At the rev-vdW-DF2 level, the reaction Ru(dmpd)2* + O* → Ru(CH3C(CH)CHC(CH2)CH3)(dmpd)* + OH* on Ru(0001) (dmpd: 2,4-dimethylpentadienyl) (remark: a lower path, on which other bonds change too, may exist) shows a C-H distance in the transition state (breaking bond) of 1.36 Å, a H-O distance in the transition state (forming bond) of 1.28 Å, a magnitude of the transition state's imaginary frequency (rigid slab) of 1403 cm-1, a net Bader charge on the adsorbate in the transition state of -0.69 e and a zero-point correction to the forward barrier of -0.17 eV.